- AlGaBN₃ (space group Imm2, no. 44): r2SCAN electron band mass 0.42 m_0
- B₄P₃Sb (space group P3m1, no. 156), uniaxially strained by +1% along [11̄00], zero transverse strain: r2SCAN (remark: doubtful: the gap is so narrow that the bands may be crossed or inverted) calculated lowest direct bandgap 1.267 eV
- Fr2KTl3Cl6 (space group Amm2): r2SCAN mass density 4.800 g/cm3, mean nearest-neighbor separation 3.089 angstrom, a-axis length 6.696 angstrom, lattice constant b 6.696 angstrom, c-axis lattice parameter 20.23 angstrom, avg. 1NN shell distance (K site) 3.033 angstrom
- Cu₄Co (space group C2/m, no. 12): r2SCAN+SOC DOS within ~0.4 eV of EF 0.410 states/eV per atom, highest spin moment of any atom 1.876 μ_B, largest magnitude of the atomic orbital moment μL 0.076 μ_B
- Ti6InBi (space group Pm-3): N12 volume 18 Å^3/atom
- BiLi₂Rb₄Sb (space group Amm2, no. 38), ε_[001] = +1.5%, uniaxial: r2SCAN lowest zone-center optical phonon frequency (negative if imaginary) 42.81 1/cm
- Zn₂CdO₃ (space group P6₃mc, no. 186): r2SCAN (remark: without LO-TO splitting) top zone-centre optical mode 582 1/cm
- GaAlAu₄Mg₂Ca₂ (space group C222, no. 21), -3% biaxial strain parallel to (010): MVS calculated band gap 0.0 eV